Simulation summary

When an O vacancy with added F near the interface of SiO2 on Si0.75Ge0.25(001) strained to Si (1.8 Å deep in a-SiO$_2$, measured from interface 1) is calculated with HSE (remark: one site in one model; its depth differs with its charge; not checked against measurements), the binding energy (positive if bound) relative to interstitial F 5.3 Å into the amorphous SiO2 (Fermi level at the VBM of Si0.75Ge0.25) is 2.12 eV and the binding energy (positive if bound) relative to interstitial F 5.3 Å into the amorphous SiO2 (Fermi level at mid-gap of Si0.75Ge0.25) is 1.21 eV.